alpha-quartz SiO2 (P3221), C on O's site next to interstitial F, charge +1, C1 symmetry, local vibrational mode: the 2nd highest of 2, an asymmetric Si-C-Si stretch, in a phonon gap by HSE06 at r²SCAN's lattice (remark: its lab check passed, but had no case like this) → wave number within the harmonic approximation 962 cm-1
Si0.5Ge0.5(100)-(2×1), with one H on each dimer atom, after adsorbing 4.9 HF per nm², removal of one surface atom as GeH2(g), 1.23 nm² cell by HSE06//r²SCAN+rVV10 (remark: not checked against measurements; a rebuilt layer, which a real surface needn't reach; an upper bound; one random arrangement of the alloy) → removal energy of the most easily removed site found, with surface species providing any ligands 2.71 eV
adsorbed B<sub>2</sub>H<sub>6</sub> on fluorinated monoclinic-phase HfO<sub>2</sub>(001) with a bridging F density of 7.6 nm⁻², coverage 0.95 per nm², reacted: 1 of its B on 1 O, 1 of its B on 1 Hf, 1 of its H on 1 Hf, rearranged, and in the adsorbate 1 B-H bond opened by rev-vdW-DF2//r²SCAN+rVV10 (remark: not checked against measurements; one of several forms of this termination; the surface is metastable, as it has a lower form; other products may be lower) → reaction energy for chemisorption from the gas, with reaction at the surface (negative = exothermic) -0.71 eV
Si (Fd-3m, cubic), (110) cleavage with Ge replacing Si atoms at the fracture plane, Γ_Ge = 1.19 nm⁻² (1 per 4 primitive 2D cells), cell charge q = 0, cleaved between atomic planes spaced by 1.92 Å by r²SCAN+rVV10 on r²SCAN geometries (remark: not checked against measurements) → segregation energy per Ge atom from the bulk to the relaxed fracture surface (negative for an embrittler) -0.30 eV, relaxed (W<sub>sep</sub> − W<sub>sep</sub>,pure)/W<sub>sep</sub>,pure -1.6 %, relaxed cleavage energy (sum over both faces) 3.67 J m⁻²